First-principles data

HfZrGa [Ima2] by LDA -> formation energy -0.47 eV/atom
cubic Sr2ScReO6 [Fm-3m] by r2SCAN (remark: doubtful) -> spin polarisation near the Fermi level 99.13 %, largest spin moment on one atom 1.555 μB
PbS, ultrathin sheet by HSE06@PBE -> ionization energy 4.88 eV
pre-perovskite PbTiO3 [I4/m] by PBE -> formation energy -2.31 eV/atom; vs measured: PbTiO3 (macedonite, P4mm): formation enthalpy -1198.7 kJ/mol (298.15 K)